Calculated properties

Calculations on ordered PbS0.5Se0.5 in Cmmm, no. 65 with optB88-vdW yield a ΔHf of -0.67 eV/atom. With MVS, we obtain for Y6BSe3S2 (0 1 0) in C2/m, no. 12 (5.9 Å thick layer) a near-Fermi-level density of states (DOS, window half-width ≈ 0.2 eV) of 0.460 states/eV per atom. With PET-OMAD-S (machine-learned potential), we obtain for NbW3 in Fm-3m, no. 225 an incompressibility of 258 GPa. Calculations on Ba_i⁰ in BaAu3Si in I4mm, no. 107 (25-atom supercell) with HSE06 yield a near-Fermi-level density of states (DOS, window half-width ≈ 0.4 eV) of 0.305 states/eV per atom. Calculations on Co_Fe (4-fold site) in Fe3B2 in P4/mbm, no. 127 (1 of 24 replaced) with PBEsol yield a near-Fermi-level density of states (DOS, window half-width ≈ 0.4 eV) of 0.794 states/eV per atom, a spin polarisation of the electronic states near the Fermi level of -20.22 %, a total spin moment ms of the cell of 39.66 Bohr magnetons and a largest on-site spin moment of 1.889 Bohr magnetons. Calculations on V_Na⁰ (site 1 of 2) in Na2NiPbO4 in P2/m, no. 10 (32-atom supercell) with r2SCAN yield a total spin moment ms of the cell of 7 Bohr magnetons and a largest on-site spin moment of 1.646 Bohr magnetons. With r²SCAN+SOC, we obtain for ordered Cd0.5Hg0.5S (1 1 0) in I-42d, no. 122 (4.1 Å thick layer) an electron affinity of 4.02 eV. Calculations on V_S⁰ (site 4 of 5) in Mo3SnS5Se3 in P3m1, no. 156 (36-atom cell, μi = μi(pure element)) with LDA (remark: doubtful: it includes the strain energy of another functional's geometry) yield a ΔEf of -0.86 eV. Calculations on V_Ta⁰ in Ti3TaCoAl5 in P4mm, no. 99 (40-atom supercell) with PBEsol (remark: doubtful) yield a total spin moment ms of the cell of 0.390 Bohr magnetons. With GAM, we obtain for Ag2Au2AsF (0 1 0) in Fdd2, no. 43 (10.7 Å thick layer) a work function Φ of 5.49 eV. With PBEsol, we obtain for CaFeCoC2 (1 0 0) in I-4m2, no. 119 (6.8 Å thick layer) a γ_surf of 2.29 J/m^2. Calculations on Y2Ge5 (1 0 0) in Pmmn, no. 59 (9.7 Å thick layer) with HSE06 yield a work function Φ of 3.95 eV. With PET-OMat-S (machine-learned potential), we obtain for Ni_Ge in LaZn2GaGe in Cmme, no. 67 (1 of 6 replaced) a substitution energy E_sub of 0.18 eV. With HSE12, we obtain for Pd8InAl2 (1 0 0) in C2/m, no. 12 (6.4 Å thick layer) (remark: doubtful: it includes the strain energy of another functional's geometry) a γ_surf of 1.65 J/m^2. Calculations on CuAg3Ga2Al2Te8 in C2, no. 5 with PBEsol yield an average volume per atom of 29.1 Å³/atom. Calculations on a thin film exposing the (110) face of Hf3RuZn2 (about 9 Å thick, with cobalt in place of the outermost ruthenium) with r2SCAN yield a work function Φ of 4.27 eV. Calculations on Bi_Li (site 2 of 2) in hexagonal lithium peroxide in P6_3/mmc, no. 194 (1 of 16 replaced) with PBEsol yield a substitution energy E_sub of 0.51 eV. With PET-OMat-S (machine-learned potential), we obtain for RhSb2 in P21/c a ΔHf of -0.44 eV/atom. With r2SCAN, we obtain for the (101) surface of LaNi4Si2 in I4/mcm (5.1 Å film) a mean nearest-neighbor separation of 2.352 Å, a slab thickness d between the centres of the outermost atoms of 4.366 Å and a shortest interatomic distance of 2.266 Å. Calculations on a neutral Ba vacancy (3-fold site) in Ba4N2HBr in R-3m (32-atom cell) with r²SCAN+D3(BJ)-ATM yield a total spin moment ms of the cell of 2 Bohr magnetons and a largest on-site spin moment of 0.625 Bohr magnetons. Calculations on a (001) film of PdNi (about 9 Å thick ({311} on the underlying cubic axes), with Pt for the outermost Pd) with LDA yield a total magnetic moment per atom of 0.51 μB/atom. Calculations on V_Al⁰ (6-fold site) in ordered MgIn0.5Al1.5O4 in C2/m, no. 12 (28-atom supercell) with vdW-DF-cx yield a total spin moment ms of the cell of 3 Bohr magnetons and a largest on-site spin moment of 0.579 Bohr magnetons. Calculations on V_Si⁰ (4-fold site) in a sheet of silicon telluride (Si-rich environment, 30 atoms per supercell) with PBEsol yield a ΔEf of 0.15 eV. Calculations on Nb3Ru4Al (1 1 0) in P4/mmm, no. 123 (10.8 Å thick layer) with HSE06 yield a calculated band-gap energy of 0.00 eV.